Calculations on a neutral N-on-C antisite in NaHCN2 [Pbcm] (40-atom cell, from the pure elements) with BLYP (remark: doubtful: it includes the strain energy of another functional's geometry) yield a formation energy of 2.91 eV.
With r2SCAN meta-GGA, we obtain for BaMgBiH [P3m1] a hole mass (harmonic mean over directions) of 0.608 m_e.
Calculations on the (110) TiNb2CN2 surface [I4/mmm] (8.7 Å thin film) with DFT (PBEsol) yield a work function of 3.26 eV.
Calculations on the (010) surface of Sr6S5Se [C2/m] (12.7 Å film) with r2SCAN meta-GGA yield an electron affinity of 1.63 eV.
With MACE-MPA-0 (machine-learned potential), we obtain for TiVZn4 [P4/mmm] an elastic constant C44 of 95.64 GPa, a Poisson's ratio (Hill average) of 0.310, a longitudinal speed of sound in a polycrystal of 4.832 km/s, a transverse speed of sound in a polycrystal of 2.537 km/s and an elastic Debye temperature of 347.5 K.
With HSE06 hybrid DFT, we obtain for Si incorporated on the Ga sublattice (SiGa) (site 3 of 8) in Ga8Se5S3 [P3m1] (dopant: Si, 4.17%) (remark: doubtful) a computed widest gap near the Fermi level of 1.523 eV and a net spin moment of the cell of 1 μB.
Calculations on the (10-10) Y6MnSn2 surface [P-62m] (20.9 Å thin film) with r2SCAN meta-GGA yield a work function of 3.11 eV.
With r²SCAN+D3(BJ), we obtain for Ba substituting for La in MgLa2GeO6 [R-3] (1 in 6) a substitution energy of 4.29 eV.
With DFT (PBEsol), we obtain for Hf3Zn2Pb [P4/mmm] a lattice constant a of 3.100 Å, a lattice constant c of 11.96 Å, a density of 12.62 g/cm³, a mean distance to the nearest neighbour of 2.869 Å and a mean distance from Pb to its 12 nearest neighbours of 3.191 Å.
Calculations on a neutral Te vacancy (VTe) in Pt2Te3 [R-3c] (calculated in a cell of 30 atoms) with DFT (PBEsol) yield a density of states within about 0.4 eV of the Fermi level of 0.498 states/eV per atom.
Calculations on neutral In on the P site (InP) (site 5 of 5) in In2Al3P5 [Cm] (calculated in a cell of 30 atoms) with PBEsol+D3 (remark: doubtful: the moment doesn't fit the electron count, so bands are partly filled on this k-mesh) yield a net spin moment of the cell of 0.561 μB and a largest spin moment on one atom of 0.168 μB.
With r2SCAN meta-GGA, we obtain for Pt incorporated on the Cu sublattice (PtCu) (site 1 of 2) in Ti8MnCu3 [P4/mmm] (site fraction 1/12) a substitution energy of -1.90 eV.
With BEEF-vdW, we obtain for Fe incorporated on the vanadium sublattice (Fe_V) (site 3 of 5) in V11Ru [C2/m] (site fraction 1/22) a density of states within about 0.4 eV of the Fermi level of 1.198 states/eV per atom.
With DFT (PBEsol), we obtain for Sn substituting for Co in Co2B [I4/mcm] (1 in 16) a density of states within about 0.4 eV of the Fermi level of 0.969 states/eV per atom, a spin polarisation near the Fermi level of -42.26 %, a net spin moment of the cell of 11.9 μB and a largest spin moment on one atom of 1.260 μB.
Calculations on La incorporated on the Ba sublattice (LaBa) in BaPt3 [R-3m] (site fraction 1/8) with MACE-MPA-0 (machine-learned potential) yield a substitution energy of -0.60 eV.
With PET-MAD-S 1.6 (machine-learned potential), we obtain for the (010) Y6PtZn5 surface [Cmmm] (7.4 Å thin film) a surface energy of 1.17 J/m².
With r2SCAN meta-GGA, we obtain for neutral Nb on the Zr site (NbZr) (site 2 of 2) in Hf2Zr5NbN8 [P2/m] (32-atom host supercell, chemical potentials taken from the elemental phases) a formation energy of 1.66 eV.
With DFT-LDA, we obtain for the (010) Ca2HfPbO6 surface [P21/c] (11.6 Å thin film) (remark: doubtful: it includes the strain energy of another functional's geometry) a surface energy of 1.47 J/m².
With PET-OMat-S (machine-learned potential), we obtain for the (11-20) LaPd2Ga surface [R-3m] (6.6 Å thin film) a surface energy of 0.97 J/m².
Calculations on a neutral Cs vacancy in Cs2PtCl4 [P4/mmm] (28-atom cell) with r2SCAN meta-GGA yield a net spin moment of the cell of 1 μB and a largest spin moment on one atom of 0.144 μB.
Calculations on Br incorporated on the S sublattice (BrS) in Lu2FeS4 [Fd-3m] (site fraction 1/16) with PBEsol+DMFT yield a largest lasting moment of a d shell in the paramagnet of 3.442 μB and a largest instantaneous moment of a d shell of 3.505 μB.
With HSE06 hybrid DFT, we obtain for the (100) surface of Pd8SbP2 [C2/m] (10.6 Å film) (remark: doubtful) a density of states within about 0.2 eV of the Fermi level of 0.257 states/eV per atom.
Calculations on a two-dimensional structure of WMo2S5Te with HSE06 hybrid DFT yield a lattice constant a of 3.211 Å, a lattice constant b of 16.61 Å and a height between the outermost atoms of 3.524 Å.
With TASK, we obtain for Pt7Cu [Fm-3m] a density of states within about 0.4 eV of the Fermi level of 1.075 states/eV per atom.